{"compound": "adsorbate-free Rh (111) facet", "system": "surface Rh atom (bonded to 9 Rh, and to N and Hf of the adsorbate; 0.2 Å above the adsorbate-free surface's top heavy atom; one of 2 alike) beside the adsorbed product of the step Hf(NMe2)4 → Hf(NMe2)3* + NMe2*, coverage 1.01 per nm²", "method": "r2SCAN on r2SCAN+rVV10 geometries", "remark": "the product may have lower forms", "ground-state partial charge on Rh from Bader analysis [e]": -0.02, "Rh Bader charge (core-hole state, incl. hole charge) [e]": -0.12}